Calculated properties

compound	symmetry	case	functional	remark	result
Cd₄Hg₂S₃Se₃	Cm	-	SCAN	doubtful: it includes the strain energy of another functional's geometry	heat of formation -0.5 eV atom⁻¹
SrLiBi	I4₁md	-	GGA-PBEsol	-	volume 30 Å³ per atom
Pb4CdS4Se	R3m	-	r²SCAN	-	lowest optical-branch frequency at the BZ center (negative for an imaginary mode) 31.60 cm^-1
YbHgSn	P6₃mc	+2% biaxial strain in the (0001) plane	r²SCAN	doubtful: two programs disagree under PBEsol	mean density of states in a window of roughly ±0.2 eV centred on EF 0.934 states/eV per atom